| Compound | System | Method | Lower end of the Co–Co bond-length range [Å] | Longest Co–Co bond [Å] | min. Co-C bond length (C in adsorbate) [Å] | Longest Co–C bond length to the adsorbate [Å] | Co–O(ads) bond length [Å] |
|---|---|---|---|---|---|---|---|
| bare Co(0001) | surface Co atom (bonded to 9 Co, and to 2 C and O of the adsorbate; 0.1 Å above the adsorbate-free surface's top heavy atom) beside intact adsorbed acetylacetone (enol), coverage 1.19 per nm² | r2SCAN+rVV10 | 2.42 | 2.56 | 1.97 | 2.31 | 2.23 |